{"compound": "missing oxygen atom in a low-density amorphous InGaZnO4 network of 4.75 g/cm³", "system": "168-atom cell, configuration 8", "method": "HISS + transition-state theory with r²SCAN prefactors", "remark": "a learned potential made the glass; not checked against measurements; the highest saddle's energy is only estimated; corrected for the glass's own relaxation; a lower path may be missing", "Arrhenius activation energy of the defect diffusivity (q = +2, 100–400 °C) [eV]": 1.68, "log10 D_0 (cm²/s), q = +2, 100–400 °C": -2.3}
{"compound": "amorphous SiO2 with 4.1 OH per nm²", "system": "(cyclopentadienyl)tris(dimethylamido)hafnium adsorbed on a full inhibitor layer of acetic acid (bound by AcOH + OH* → C2H3O2* + H2O; 3.4 per nm²), less one molecule per cell,, 1.45 nm² cell", "method": "transition-state theory on ωB97M-V//r²SCAN+rVV10", "remark": "not checked against measurements; one patch of a glass that a learned potential made; the slab has a lower form; with estimated vibrations", "activation energy for molecular desorption from the Arrhenius equation at 250 °C [eV]": 0.91, "lg(k_des/s⁻¹), molecular desorption, T = 150 °C": 8.3, "lg(k_des/s⁻¹), molecular desorption, T = 250 °C": 10.4, "lg(k_des/s⁻¹), molecular desorption, T = 350 °C": 11.8}